DFT results

compound & symmetry & theory & result \\
\hline
Nb2Ge & I4/mmm & r2SCAN meta-GGA & first-neighbor distance r(Nb–Ge) 2.65 Å; Nb–Nb nearest-neighbor distance 2.68 Å \\
Pd$_{8}$InSn$_{2}$ & C2/m & r2SCAN meta-GGA & first-neighbor distance r(Pd–Sn) 2.64 Å; first-neighbor distance r(Pd–In) 2.72 Å \\
CaFePuO$_{6}$ & P$\bar{3}$1c & r2SCAN+U & first-neighbor distance r(Pu–O) 2.00 Å; first-neighbor distance r(Fe–O) 2.03 Å; first-neighbor distance r(Ca–O) 2.38 Å \\
CsRb$_{2}$OCl & Amm2 & r2SCAN+rVV10 & first-neighbor distance r(Rb–O) 2.70 Å; first-neighbor distance r(Cs–O) 2.79 Å; first-neighbor distance r(Rb–Cl) 3.35 Å \\